Computed values

| Crystal | Space group | System | Functional | Result |
|---|---|---|---|---|
| Mg2Cd2SeTe3 | Pm | - | HSE06 | calculated band gap 2.18 eV |
| WCoNi2Si5 (11-20) surface | No. 156 | film thickness 3.7 Å | r2SCAN | work function 4.74 eV |
| Hf3Zr4N7 | No. 146 | C-on-N substitution (C_{N}) (site 2 of 3), 1 in every 14 substituted | PBEsol | density of states within about 0.4 eV of the Fermi level 0.318 states/eV per atom |
| Mn2CoGa | No. 216 | vanadium-on-Co substitution, 1 in every 8 substituted | PBEsol+DMFT | largest lasting moment of a d shell in the paramagnet 3.272 μB; largest instantaneous moment of a d shell 3.498 μB |
| Pt7Ni2 (11-20) surface | No. 162 | film thickness 9.4 Å | HSE06 | work function 5.11 eV |
| Cu6InGa | No. 187 | neutral vacant Cu site (Va_{Cu}) (site 2 of 2), 24-site supercell | LDA | density of states within about 0.4 eV of the Fermi level 0.322 states/eV per atom |
| Ta5WMo6 | Immm | (001) surface, 6.8 Å film | HISS | work function 4.84 eV |
| Ta2NbCN2 | No. 156 | W-on-Nb substitution (W_{Nb}), 1 in every 4 substituted | HSE06 | density of states within about 0.4 eV of the Fermi level 0.307 states/eV per atom |
| PdCo2NiGe2 (11-20) surface | No. 156 | film thickness 6.0 Å | PBEsol | net magnetic moment 0.27 μB per atom |
| CrIr2Pd (11-20) surface | No. 166 | film thickness 13.4 Å | r2SCAN | mean distance to the nearest neighbour 2.514 Å; distance between the film's outermost nuclei 12.36 Å; shortest distance between two atoms 2.242 Å |
| MgCdTe2 | No. 43 | - | HSE06 | hole mass (harmonic mean over directions) 0.336 m_e |
| TaNbMo4P6 | No. 187 | As-on-P substitution (As_{P}) (next to 3 Mo and 3 Ta), 1 in every 18 substituted | r²SCAN+SOC | density of states within about 0.4 eV of the Fermi level 0.431 states/eV per atom |